DFT results

crystal & space group & case & theory & remark & specific surface energy [J m-2] \\
\hline
AlWTaTi(110) surface & F-43m, no. 216 & 9.0 Å slab & HSE06 & doubtful: it includes the strain energy of another functional's geometry & 2.48 \\
NiSc(110) surface & Pm-3m, no. 221 & 8.8 Å slab & PBEsol & - & 1.43 \\
AlCo4W(10-10) surface & P-3m1, no. 164 & 8.0 Å slab & HISS & doubtful: it includes the strain energy of another functional's geometry & 1.88 \\
HgCsFCl2(010) surface & P21/m, no. 11 & 11.2 Å slab & LDA & doubtful: it includes the strain energy of another functional's geometry & 0.23 \\
OsMgO4(010) surface & Cmmm, no. 65 & 13.0 Å slab & r2SCAN+D3(BJ) & - & 1.02 \\
YNb2B6 & P6/mmm & (10-10) surface, 4.7 Å film & HISS & doubtful: it includes the strain energy of another functional's geometry & 4.33 \\
Co2ZrP2(100) surface & I4/mmm, no. 139 & 7.3 Å slab & MACE-MPA-0 (machine-learned potential) & - & 1.61 \\
Au2Tm(001) surface & I4/mmm, no. 139 & 4.5 Å slab & SevenNet-l3i5 (machine-learned potential) & - & 0.96 \\
Ra2GeO4(001) surface & I4/mmm, no. 139 & 13.3 Å slab & PET-MAD-S 1.6 (machine-learned potential) & - & 0.29 \\
B19 IrW(110) surface & - & 3.5 Å slab & r2SCAN & - & 3.32 \\
Mo3W2Ta3(100) surface & Immm, no. 71 & 8.0 Å slab & PBEsol & - & 3.79 \\
Sn2V(101) surface & I4/mcm, no. 140 & 10.3 Å slab & HSE12s & doubtful: it includes the strain energy of another functional's geometry & 0.98 \\